compound & symmetry & functional & absorption cross section per unit volume of a small sphere in water from 400 to 700 nm [μm²/μm³] & absorption cross section per unit volume of a small sphere in water from 700 to 1350 nm [μm²/μm³] \\
\hline
BaPdIn₂Sn & No. 107 & r²SCAN & 18 & 6.8 \\
Sc₅CS₄ & No. 139 & r²SCAN & 20 & 20 \\
Hf₆PdGe₂ & No. 189 & r²SCAN & 14 & 4.9 \\
LaPd₄CuZn₂ & No. 166 & r²SCAN & 21 & 4.6 \\
Ca₂LaAg₂ & No. 127 & r²SCAN & 33 & 6.5 \\
La₃Cu₄As₄O₂ & No. 139 & r²SCAN & 13 & 6.3 \\
Fe₁₂NiGe₃ & No. 221 & r²SCAN & 16 & 6.3 \\
Ti₁₀Ge₆C & No. 162 & r²SCAN & 14 & 5.2 \\
ScRu₂In & No. 225 & r²SCAN & 15 & 8.5 \\
Dy₂ReB₆ & No. 55 & r²SCAN & 10 & 5.8 \\
SrCa₆Ag₂ & No. 12 & r²SCAN & 76 & 5.3 \\
LaMgCoAl₂ & No. 123 & r²SCAN & 12 & 4.8 \\
Y₄ZrRh₅ & No. 123 & r²SCAN & 21 & 6.6 \\
Sc₄Cu₂ZnGa & No. 166 & r²SCAN & 18 & 10 \\
MgZr₂Al₂ & No. 127 & r²SCAN & 20 & 4.5 \\
RbCuPtSe₃ & No. 11 & r²SCAN+rVV10 & 14 & 2.8 \\